{"formula": "Ru₈Co", "sg": "No. 139", "xc": "GAM", "magnetic moment [μB per atom]": 1.00}
{"formula": "ScAgCuAl", "sg": "F-43m", "xc": "MS1", "formation energy [eV per atom]": -0.41}